First-principles data

| Compound | Space group | Case | Functional | E_vac − E_CBM [eV] |
|---|---|---|---|---|
| GdY15O24(21-1) surface | #5 | outermost layer 3 O, subsurface 3 O, 3 O, 3 O and GdY5, from the bulk band edges | hybrid DFT (HSE06) | 1.23 |
| Rb2NaMnO4(10-1) surface | #11 | outermost layer Rb, subsurface O, from the bulk band edges | hybrid DFT (HSE06) | 0.52 |